Q: What does DFT-PBEsol give for trigonal Li$_2$SrSiO$_4$ (space group P3$_1$21) (at 10 GPa)?
A: The lattice constant a is 4.859 Å, the cell parameter along the c axis is 12.12 Å, the volumetric mass density is 3.892 g/cm^3, the mean nearest-neighbour (NN) spacing is 1.795 Å, the shortest Li nearest-neighbour distance is 1.855 Å and the longest Li–neighbour distance in the first coordination sphere is 1.941 Å.
In the lab, Li2SrSiO4 (P3121) at ambient pressure shows a = 5.023, c = 12.457 Å.